Simulation summary

[transition-state theory on r2SCAN+rVV10] amorphous HfO2 with 6.7×10¹⁴ OH/cm², reaction [C6H6N]* + LaCp3 → C5H5* + [C6H6N]La(C5H5)2 (LaCp3 = tris(cyclopentadienyl)lanthanum) at a full inhibitor layer of aniline (bound by aniline + OH* → C6H6N* + H2O; 4.2 per nm²), supercell area 1.19 nm², p_gas = 10 Pa (remark: not checked against measurements; from a constrained structure, not a true saddle; one patch of a glass that a learned potential made; the constraint may raise the top; with estimated vibrations): log10 of net reaction events per site per second at 150 °C, disregarding competing reactions = -18.7, log10 of net reaction events per site per second at 250 °C, disregarding competing reactions = -15.5, log10 of net reaction events per site per second at 350 °C, disregarding competing reactions = -13.3
[r2SCAN+rVV10] OCH3-terminated α-cristobalite SiO2(101) (4.9 OCH3/nm²), reaction MoCl5 → MoCl4* + Cl* (opening one of the surface's Si-O bonds), supercell area of 1.63 nm² (remark: this method missed its lab check on barriers; a lower path may exist): ΔE‡ (from the adsorbed state) = 2.95 eV, transition-state energy relative to the separated reactants = 2.13 eV
[transition-state theory on rev-vdW-DF2//r2SCAN+rVV10] Cu (111), bare, reaction SiMe2Cl2 → SiMe2Cl* + Cl* (SiMe2Cl2 = dichlorodimethylsilane), supercell area 0.88 nm², p_gas = 10 Pa (remark: this method missed its lab check on sticking probabilities): log10 of the first-order rate constant for reaction of the adsorbed species, in s⁻¹, at 250 °C = 3.6
[optB88-vdW//r2SCAN+rVV10] W (110), bare, HfCl4 adsorbed on a full inhibitor layer of benzenethiol (bound by PhSH → C6H5S* + ½ H2; 2.0 per nm²), supercell area of 1.48 nm² (remark: not checked against measurements): energy change on adsorption of the intact molecule (negative if bound) = -0.78 eV
[optB88-vdW//r2SCAN+rVV10] Ru (0001), bare, reaction Cu(hfac)2 → C10HCuF12O4* + H* (by C-H scission; Cu(hfac)2 = bis(hexafluoroacetylacetonato)copper), supercell area of 1.57 nm² (remark: r2SCAN+rVV10 missed its lab check on barriers; crowded by its periodic images; the adsorbed molecule has a nearly broken bond): ΔE‡ (from the adsorbed state) = 1.53 eV
[optB88-vdW//r2SCAN+rVV10] clean c-TaN(100), distorted, reaction pyridine → C5H4N* + H* (by C-H scission, with the H going to the surface's N), supercell area of 1.54 nm² (remark: r2SCAN+rVV10 missed its lab check on barriers; a structure isn't fully relaxed; its electronic state is in doubt; the ideal slab's distortion is peculiar to this cell): ΔE‡ (from the adsorbed state) = 1.77 eV, transition-state energy relative to the separated reactants = -0.49 eV
[rev-vdW-DF2//r2SCAN+rVV10] disordered RuO2 layer on Ru(0001), with 3.8 OH per nm² (a model of ruthenium's native oxide), reaction C3H9OSi* + H2 → C3H10OSi + H* at a full inhibitor layer of (dimethylamino)trimethylsilane (bound by SiMe3(NMe2) + H* → SiC3H9* + C2H7N; 2.5 per nm²), supercell area of 1.57 nm² (remark: r2SCAN+rVV10 missed its lab check on layers' densities and losses; an unconfirmed saddle; its electronic state is in doubt; one patch of a glass that a learned potential made; the saddle covers only part of the step; the top comes before the co-reactant splits): transition-state energy relative to the separated reactants = 0.27 eV, highest barrier measured from an on-path minimum = 0.13 eV
[transition-state theory on rev-vdW-DF2//r2SCAN+rVV10] TiN(111) with NH adsorbed at full coverage in the would-be N positions of the next layer, (cyclopentadienyl)tris(dimethylamido)hafnium adsorbed, supercell area 0.93 nm², p_gas = 10 Pa (remark: not checked against measurements): lg θeq for molecular adsorption at 250 °C, with no reactions considered = -8.6
[transition-state theory on optB88-vdW//r2SCAN+rVV10] amorphous Al2O3 with 7.2×10¹⁴ OH/cm², WCl5 adsorbed on a full inhibitor layer of acetylacetone (enol) (bound by Hacac + OH* → C5H7O2* + H2O; 3.6 per nm²), less one molecule per cell,, supercell area 1.11 nm², p_gas = 10 Pa (remark: not checked against measurements; one patch of a glass that a learned potential made; the slab has a lower form; with estimated vibrations): lg θeq for molecular adsorption at 400 °C, with no reactions considered = -4.3
[transition-state theory on r2SCAN+rVV10] m-ZrO2(-111) hydroxylated with 4.5 bridging OH nm⁻², reaction O-H* + Zr(NMe2)4 → O-Zr(NMe2)3* + HNMe2 (Zr(NMe2)4 = tetrakis(dimethylamido)zirconium) at a full inhibitor layer of butanethiol (bound by BuSH + OH* → C4H9S* + H2O; 3.0 per nm²), supercell area 1.33 nm², p_gas = 10 Pa (remark: not checked against measurements; an unconfirmed saddle; other bonds change too; the true top may be higher; with estimated vibrations): log10 of net reaction events per site per second at 150 °C, disregarding competing reactions = 3.1, log10 of net reaction events per site per second at 250 °C, disregarding competing reactions = 1.1, log10 of net reaction events per site per second at 350 °C, disregarding competing reactions = -0.5
[transition-state theory on optB88-vdW//r2SCAN+rVV10] Mo (110), bare, reaction Ru(tmm)(CO)3 → C7H5O3Ru* + H* (by C-H scission; Ru(tmm)(CO)3 = tricarbonyl(trimethylenemethane)ruthenium) at a full inhibitor layer of acetic acid (bound by AcOH → C2H3O* + O* + ½ H2; 3.9 per nm²), less one molecule per cell,, supercell area 1.54 nm², p_gas = 10 Pa (remark: not checked against measurements; with estimated vibrations): log10 of the first-order rate constant for reaction of the adsorbed species, in s⁻¹, at 250 °C = 4.1, log10 γ (γ = reaction probability per collision) at 250 °C = -9.3
[transition-state theory on r2SCAN+rVV10] amorphous Si3N4 with 4.3 NH2 and 4.3 NH per nm², carrying the product of N-H* + Ru(EtCp)(NC4H4) → N-Ru(EtCp)* + pyrrole, reaction Ru(EtCp)* + H2 → RuH* + EtCpH, supercell area 1.16 nm², p_gas = 10 Pa (remark: not checked against measurements; a lower path may exist; its edge-sharing tetrahedra may be unusually reactive; one patch of a glass that a learned potential made; the precursor's own reaction is doubtful; the product can fall back, so it assumes a further step that takes 1 s; the saddle covers only part of the step; the slab has a lower form; with estimated vibrations): log10 of net reaction events per site per second at 150 °C, disregarding competing reactions = -18.3, log10 of net reaction events per site per second at 250 °C, disregarding competing reactions = -17.0, log10 of net reaction events per site per second at 350 °C, disregarding competing reactions = -16.0, log10 of net reaction events per site per second at 450 °C, disregarding competing reactions = -13.3
[transition-state theory on optB88-vdW//r2SCAN+rVV10] Si(100)-(2×1) surface with one OH and one H per dimer and all OH groups aligned on one side of the row, reaction Ru(tmm)(CO)3 → Ru(tmm)(CO)2* + CO (Ru(tmm)(CO)3 = tricarbonyl(trimethylenemethane)ruthenium), supercell area 1.18 nm², p_gas = 10 Pa (remark: r2SCAN+rVV10 missed its lab check on sticking probabilities): Arrhenius activation energy at 250 °C, relative to the adsorbed state = 1.59 eV, log10 of the first-order rate constant for reaction of the adsorbed species, in s⁻¹, at 250 °C = -2.3, log10 of the backward rate constant (s⁻¹) at 250 °C = 8.8, log10 γ (γ = reaction probability per collision) at 250 °C = -14.2
[optB88-vdW//r2SCAN+rVV10] Ir (111), bare, reaction Ru(tmm)(CO)3 → C7H5O3Ru* + H* (by C-H scission; Ru(tmm)(CO)3 = tricarbonyl(trimethylenemethane)ruthenium) at a full inhibitor layer of aniline (bound by aniline → aniline*; 1.3 per nm²), less one molecule per cell,, supercell area of 1.59 nm² (remark: not checked against measurements): transition-state energy relative to the separated reactants = -2.59 eV, ΔE‡ (from the adsorbed state) = 0.10 eV, ΔETS, inhibited minus uninhibited surface, each at its best site = -0.50 eV, reaction energy from the separated reactants to the adsorbed products = -3.09 eV
[transition-state theory on HSE06-D3(BJ)//r2SCAN+rVV10] native oxide of molybdenum, modeled as amorphous MoO3 with 4.1 OH per nm², reaction [C2H3O2]* + Ru(tmm)(CO)3 → [C2H3O2]Ru(tmm)(CO)2* + CO (Ru(tmm)(CO)3 = tricarbonyl(trimethylenemethane)ruthenium) at a full inhibitor layer of acetic acid (bound by AcOH + OH* → C2H3O2* + H2O; 4.1 per nm²), supercell area 1.46 nm², p_gas = 10 Pa (remark: not checked against measurements; a structure isn't fully relaxed; from a constrained structure, not a true saddle; one patch of a glass that a learned potential made; the reference layer relaxed to a lower form; with estimated vibrations): log10 of the first-order rate constant for reaction of the adsorbed species, in s⁻¹, at 250 °C = -6.6
[rev-vdW-DF2//r2SCAN+rVV10] wz-CoO(0001) with 5.7 bridging OH nm⁻², as a model of the native oxide on cobalt, reaction O-[C3H9Si]* + HfCl4 → O-HfCl3* + [C3H9Si]Cl at a full inhibitor layer of (dimethylamino)trimethylsilane (bound by SiMe3(NMe2) + H* → SiC3H9* + C2H7N; 2.8 per nm²), less one molecule per cell,, supercell area of 1.40 nm² (remark: not checked against measurements; this method nearly closes the oxide's gap): reaction energy from the separated reactants to the adsorbed products = -1.93 eV, overall energy change of reaction from isolated reactants to isolated products = -1.49 eV